| compound | space group | theory | mean bond length at the Al site for 8-fold coordination [Å] |
|---|---|---|---|
| AlMo | P2/m | DFT (PBEsol) | 2.700 |